v2-sregTM gives tetragonal Cs₂ZnF₅ (P4/mmm, #123) (remark: doubtful: the average over energy may be far from the value at the Fermi level itself, and can even change the other way) a density of states within about 0.4 eV of the Fermi level of 0.532 states/eV per atom.
LDA gives a neutral Al(Cu) center (7-fold site) in monoclinic ScCu₉Al₂ (C2/m, #12) (36-atom supercell) a density of states within about 0.4 eV of the Fermi level of 0.443 states/eV per atom.
mBEEF gives a neutral N vacancy (site 3 of 6) in ZrTi4NbN6 (P3m1) (48-atom cell) (remark: doubtful: the cells may differ in a second way, such as a distortion that only some of them made, so their differences needn't come from the stated change) a density of states within about 0.4 eV of the Fermi level of 0.397 states/eV per atom.
rMS-RPBEl gives Mg6Pd8SbAs (P2/m) a density of states within about 0.4 eV of the Fermi level of 0.342 states/eV per atom.
AM05 gives tetragonal LaZnAl₂Si (I4mm, #107) a density of states within about 0.4 eV of the Fermi level of 0.456 states/eV per atom.
rSCAN predicts that a Ta(Pt) center in trigonal Pt₂Al₃ (P-3m1, #164) (1/18 substitution) has a density of states within about 0.4 eV of the Fermi level of 0.267 states/eV per atom.
PBEsol gives Zr4As3N (Pm-3m) a density of states within about 0.4 eV of the Fermi level of 0.480 states/eV per atom, a shear modulus (Hill average) of 71.90 GPa, a Young's modulus (Hill average) of 184.9 GPa, a highest zone-centre vibration of the computed cell of 295.1 cm⁻¹, a Poisson's ratio (Hill average) of 0.286 and a longitudinal speed of sound in a polycrystal of 5.867 km/s.
OFR2 predicts that a Mo(Nb) center in tetragonal Ta₂NbSb (P4₂/mmc, #131) (1/8 substitution) has a density of states within about 0.4 eV of the Fermi level of 0.475 states/eV per atom.
SCAN+rVV10 gives trigonal Sr₃Ti₂RuO₉ (P-3m1, #164) a density of states within about 0.4 eV of the Fermi level of 0.151 states/eV per atom, a spin polarisation near the Fermi level of -98.63 % and a largest spin moment on one atom of 1.415 μB.
r2SCAN predicts that a Cs(Ba) center in tetragonal BaAg₃In₄ (P4/mmm, #123) (1/4 substitution) has a density of states within about 0.4 eV of the Fermi level of 0.416 states/eV per atom.
BEEF-vdW gives a neutral v(V) center in hexagonal Zr₂V₃Pt (P6₃/mmc, #194) (36-atom supercell) a density of states within about 0.4 eV of the Fermi level of 1.111 states/eV per atom.
LDA predicts that a neutral V(Ni) center (9-fold site) in trigonal ScNiAl (P31m, #157) (27-atom supercell) has a density of states within about 0.4 eV of the Fermi level of 0.716 states/eV per atom.
r2SCAN+SOC predicts that HfTiMoC2N (Imm2) has a density of states within about 0.4 eV of the Fermi level of 0.353 states/eV per atom.
PBEsol gives vanadium on the Mn site in cubic MnRhCoGa (F-43m, #216) (1/8 substitution) a density of states within about 0.4 eV of the Fermi level of 0.502 states/eV per atom, a spin polarisation near the Fermi level of 61.28 %, a net spin moment of the cell of 30.36 μB and a largest spin moment on one atom of 3.166 μB.
HSE06 gives Cl substituting for Te in MgPd7As2Te2 (I4/mmm) (1 in 4) a density of states within about 0.4 eV of the Fermi level of 0.355 states/eV per atom.
HSE06 gives monoclinic NiAg₂Cu₄ (Cm, #8) a density of states within about 0.4 eV of the Fermi level of 0.283 states/eV per atom.
r2SCAN predicts that a Cu(Au) center in tetragonal AuAg₂Sn (I-4m2, #119) (1/8 substitution) has a density of states within about 0.4 eV of the Fermi level of 0.245 states/eV per atom.
r2SCAN predicts that monoclinic Ba₂Sr₂Au₄As₃P (C2, #5) has a density of states within about 0.4 eV of the Fermi level of 0.187 states/eV per atom and an energy of mixing from BaSrAu2P2 and BaSrAu2As2 in the I-4m2 structure of 1.283 meV/atom.
PBEsol predicts that Cd5STe3Se (Cm) has a density of states within about 0.4 eV of the Fermi level of 0.341 states/eV per atom.
r2SCAN+D3(BJ) predicts that orthorhombic TaMo₂ReSe₈ (Pmm2, #25) (remark: doubtful: the cells may be in different spin or electronic states, so their differences needn't come from the stated change) has a density of states within about 0.4 eV of the Fermi level of 0.397 states/eV per atom, a shear modulus (Hill average) of 35.08 GPa and a Young's modulus (Hill average) of 85.48 GPa.
HISS predicts that Ag6Zn6Sn (C2/m) has a density of states within about 0.4 eV of the Fermi level of 0.210 states/eV per atom.
HISS predicts that an Ir(Co) center in C15 TiCo₂ (1/16 substitution) has a density of states within about 0.4 eV of the Fermi level of 0.796 states/eV per atom.
PBEsol gives a neutral S(C) center in rhombohedral Sc₈CN₃S₃ (R-3m, #166) (60-atom supercell) a density of states within about 0.4 eV of the Fermi level of 0.349 states/eV per atom.
PBEsol gives a neutral V(Si) center (site 3 of 4) in monoclinic TiNi₃Si₄ (Pm, #6) (32-atom supercell) a density of states within about 0.4 eV of the Fermi level of 0.584 states/eV per atom.